{"formula": "the gas-phase dissociative electron attachment e⁻ + Si(CH2Ph)Cl3 → Si(CH2Ph)Cl2 + Cl⁻", "xc": "B2GP-PLYP-D3(BJ)//ωB97X-D3(BJ)", "remark": "not checked against measurements", "minimum energy thermochemically required for the reaction at 0 K [eV]": 1.21}
{"formula": "electron-impact fragmentation of AsOCl2 gas into the cation AsOCl⁺ and the atomic anion Cl⁻", "xc": "CCSD(T)//ωB97X-D3(BJ)", "remark": "not checked against measurements", "minimum energy thermochemically required for the reaction at 0 K [eV]": 8.48}
{"formula": "gas-phase DEA channel Al(OSiH3) + e⁻ → Al⁻ + SiH3O", "xc": "r2SCAN-D4//ωB97X-D3(BJ)", "remark": "not checked against measurements", "minimum energy thermochemically required for the reaction at 0 K [eV]": 5.10}
{"formula": "electron-attachment-induced cleavage of vapor-phase InBr2I into neutral InBr2 and the atomic iodine anion", "xc": "CCSD(T)//ωB97X-D3(BJ)", "remark": "not checked against measurements", "minimum energy thermochemically required for the reaction at 0 K [eV]": -0.37}
{"formula": "the gas-phase dissociative electron attachment e⁻ + CH2=NH → CH2⁻ + NH", "case": "parent molecule: methanimine", "xc": "ωB97M-V//ωB97X-D3(BJ)", "remark": "not checked against measurements", "minimum energy thermochemically required for the reaction at 0 K [eV]": 6.09}
{"formula": "CoH⁺ + CO + 2e⁻ channel in electron ionization of gas-phase CoH(CO)", "xc": "r2SCAN-D4//ωB97X-D3(BJ)", "remark": "not checked against measurements", "minimum energy thermochemically required for the reaction at 0 K [eV]": 10.14}
{"formula": "gas-phase dissociative ionization e⁻ + Hmmp → CH3OCH2C(CH3)2 + OH⁺ + 2 e⁻", "case": "parent molecule: 1-methoxy-2-methyl-2-propanol", "xc": "CCSD(T)//ωB97X-D3(BJ)", "minimum energy thermochemically required for the reaction at 0 K [eV]": 17.10}
{"formula": "gas-phase dissociative electron attachment e⁻ + BMe2I → BMeI + CH3⁻", "xc": "CCSD(T)//ωB97X-D3(BJ)", "remark": "not checked against measurements", "minimum energy thermochemically required for the reaction at 0 K [eV]": 4.34}
{"formula": "gas-phase dissociative ionization e⁻ + MnMe(CO)3 → MnMe(CO)2 + CO⁺ + 2 e⁻", "xc": "ωB97M-V//ωB97X-D3(BJ)", "remark": "not checked against measurements; a ground state's spin is unsure", "minimum energy thermochemically required for the reaction at 0 K [eV]": 14.78}
{"formula": "the gas-phase dissociative ionization e⁻ + HfCl4(py) → HfCl4⁺ + pyridine + 2 e⁻", "case": "py: pyridine", "xc": "PBE0-D3(BJ)//ωB97X-D3(BJ)", "remark": "not checked against measurements", "minimum energy thermochemically required for the reaction at 0 K [eV]": 12.22}
{"formula": "the gas-phase dissociative electron attachment e⁻ + Fe(CO)2(NO)2 → Fe(CO)2(NO) + NO⁻", "xc": "ωB97M-V//ωB97X-D3(BJ)", "remark": "not checked against measurements; spin-contaminated", "minimum energy thermochemically required for the reaction at 0 K [eV]": 1.46}
{"formula": "gas-phase ion-pair formation e⁻ + Mo(cod)(CO)3 → Mo(CO)3⁻ + cod⁺ + e⁻", "case": "cod: 1,5-cyclooctadiene", "xc": "B2GP-PLYP-D3(BJ)//ωB97X-D3(BJ)", "remark": "not checked against measurements", "minimum energy thermochemically required for the reaction at 0 K [eV]": 9.76}
{"formula": "gas-phase ion-pair formation e⁻ + Zr(MeCp) → Zr⁺ + MeCp⁻ + e⁻", "xc": "B2GP-PLYP-D3(BJ)//ωB97X-D3(BJ)", "remark": "not checked against measurements; a ground state's spin is unsure; an electronic state is unsure; an atom's spin-orbit lowering may be too small", "minimum energy thermochemically required for the reaction at 0 K [eV]": 8.77}
{"formula": "the gas-phase dissociative electron attachment e⁻ + SiOBr2 → SiBr2⁻ + O", "xc": "ωB97M-V//ωB97X-D3(BJ)", "remark": "not checked against measurements", "minimum energy thermochemically required for the reaction at 0 K [eV]": 4.00}
{"formula": "electron-attachment-induced fragmentation of vapor-phase SiFClBr into SiFBr⁻ and neutral Cl", "xc": "PBE0-D3(BJ)//ωB97X-D3(BJ)", "remark": "not checked against measurements", "minimum energy thermochemically required for the reaction at 0 K [eV]": 1.87}
{"formula": "gas-phase electron-impact dissociative ionization W(C6H6)(CO)2 + e⁻ → CO⁺ + W(C6H6)(CO) + 2e⁻", "xc": "ωB97M-V//ωB97X-D3(BJ)", "remark": "not checked against measurements", "minimum energy thermochemically required for the reaction at 0 K [eV]": 16.48}